formula; symmetry; system; method; remark; result
ordered Sn0.5Ge0.5Se; Pmc21; nanosheet, 1 layer thick; PBE0@PBE; -; theoretical band gap 2.01 eV
LaNi2As2; Cmme; Cr substituting for Ni (4-fold site), 1 in 12; PBEsol; -; substitution energy 1.15 eV
Cd2Hg3ZnSe6; Cm; Cl substituting for Se (next to 2 Hg and 2 Zn), 16.7% Cl; r2SCAN; -; "lattice constant a 24.17 Å; lattice constant b 4.290 Å; mean distance from the doped site to its 4 nearest neighbours 3.051 Å; change in volume per atom 8.961 %"
CdB4Sn; Pmmm; neutral N_i defect, simulation box of 24 atoms; r2SCAN; -; density of states within about 0.4 eV of the Fermi level 0.202 states/eV per atom
vaesite (NiS2); -; Pt_Ni defect, sublattice concentration 1/8; PBEsol; -; "lattice constant a 5.562 Å; mean distance from the doped site to its 6 nearest neighbours 2.410 Å; change in volume per atom 2.286 %"
RbKSn2O3; R-3m; -; PBEsol; doubtful; "mean electronic relative permittivity 5.422; long-wavelength refractive index (mean over directions) 2.329"
BiTaN2S; P-6m2; Pb_Bi defect, 25% Pb doping; LAK; -; density of states within about 0.4 eV of the Fermi level 0.200 states/eV per atom
Pt5AgCu3Al3; P2/m; neutral Ag_Cu defect (next to 2 Ag, 4 Al and 6 Pt), simulation box of 24 atoms; PBEsol; -; density of states within about 0.4 eV of the Fermi level 0.218 states/eV per atom